Computed values

* Ni3Sb in Pmmn, r2SCAN structure, axes a < c < b: LAK + Boltzmann transport with a constant mean free path (remark: the same calculation in r2SCAN missed its lab check) ordinary weak-field Hall coefficient at 295 K (negative if electron-like) (field along a) 0.873 ×10⁻¹⁰ m³/C, ordinary weak-field Hall coefficient at 295 K (negative if electron-like) (field along b) -0.488 ×10⁻¹⁰ m³/C, ordinary weak-field Hall coefficient at 295 K (negative if electron-like) (field along c) 0.186 ×10⁻¹⁰ m³/C, ordinary weak-field Hall coefficient at 295 K (negative if electron-like) (averaged over directions) 0.190 ×10⁻¹⁰ m³/C
* interstitial N at the coincidence interface of tetragonal MoSi2(110) with N-terminated wurtzite AlN(000-1), one impurity atom per 0.71 nm², near-coincidence match of 4:9 surface cells, in-plane rotation 0.1°, misfit accommodated by straining AlN -2.8% and -3.1%: r²SCAN (remark: this method missed its lab check; an idealized interface, with no sites tried inside the AlN; the conductor would break within itself first; the fracture surfaces are metastable; includes a transfer of charge that parted faces wouldn't have) Rice-Wang change in the work of separation per solute atom (negative if embrittling) (solute on the AlN fracture surface) 0.80 eV, change in the work of separation per area (solute on the AlN fracture surface) 0.18 J/m²
* low-density a-InGaZnO4 model with ρ = 4.75 g·cm⁻³, O atom (bonded to 1 In and 3 Zn at 1.95 to 2.06 Å), sample 3, generated by quenching, no defect introduced: HSE06 on r2SCAN geometries (remark: such values missed their lab check; a learned potential made the glass) quadrupole coupling C_Q of ¹⁷O -2.78 MHz
* gas-phase ion-pair formation e⁻ + TiCl(NMe2)2 → Ti(NMe2)2⁺ + Cl⁻ + e⁻: B2GP-PLYP-D3(BJ)//ωB97X-D3(BJ) (remark: not checked against measurements) thermochemical threshold energy at 0 K 7.32 eV
* gas-phase dissociation Mo(Me-amd)2 → Mo(Me-amd) + Me-amd, Me-amd: N,N'-dimethylacetamidinato: PBE0-D3(BJ)//ωB97X-D3(BJ) (remark: not checked against measurements) bond dissociation energy at 0 K 4.73 eV
* fluorinated bixbyite In2O3(111), with 3.4 F per nm², reaction InBr* + F* + HBr(g) → InBr2* + HF(g) at a top In atom (originally bonded to 3 O and 3 F), 1.78 nm² cell: rev-vdW-DF2//r2SCAN+rVV10 (remark: not checked against measurements; a state may be metastable) reaction energy of the ligand's uptake -0.42 eV
* α-cristobalite SiO2(101) surface with 4.9 single silanol groups per nm², band of the Si-O stretch of OH bonded to Si (mixed with the motion of the slab's own bonds; bend of OH bonded to Si; one mode per cell) at the reacting site before the step O-HfCl3* + N2H4 → O-HfCl2(NHNH2)* + HCl (earlier: HfCl4 binds at O-H and loses Cl as HCl), 1.6 nm² per periodic cell: GGA-PBEsol (remark: not checked against measurements; rough, from few k-points) infrared intensity (per cell, summed over both in-plane directions) 37 km/mol
* slab model of the monoclinic Hf0.5Zr0.5O2 (100) surface (P21/c, free-standing, 6 cation layers), layer-by-layer Hf/Zr alternation, 1 O per surface exchanged for F (2 F per O) in a 27 Å² cell: PBEsol on r2SCAN+rVV10 geometries (remark: not checked against measurements) surface energy (mean of both faces, relative to the crystal and free HF and H2O at 0 K) 0.39 J/m², energy relative to the bulk monoclinic (P21/c) phase and free HF and H2O at 0 K 110.6 meV per cation, energy change from the bare film (per O replaced by 2 F, taking up HF and giving off H2O, negative if favorable) -2.242 eV, magnitude of the difference between its faces' vacuum levels 0.10 eV